crystal; space group; case; method; mean atomic volume [Å³ per atom]
CrCo7; P-6m2; -; MACE-MPA-0 (machine-learned potential); 11
indium gallium scandium nitride In4GaScN6; Pmm2; -; r2SCAN meta-GGA; 15
potassium cadmium chromium bromide KCdCrBr6; P312; (0001) plane strained biaxially by +1%; SevenNet-l3i5 (machine-learned potential); 35
barium hafnium ruthenium oxide Ba4Hf3RuO12; P4/mmm; -; SevenNet-l3i5 (machine-learned potential); 14